PBEsol+D3 run on Cu2SiS2Se (Imm2) finished: cell volume per atom = 18.0 Å3/atom
PBEsol run on K2ScTlI6 (R3) finished: cell volume per atom = 43.0 Å3/atom
PET-MAD-S 1.6 (machine-learned potential) run on Na2FrAsS4 (I-42m) finished: cell volume per atom = 29.5 Å3/atom
PET-MAD-S 1.6 (machine-learned potential) run on Pt2YCa (Amm2) finished: cell volume per atom = 22.4 Å3/atom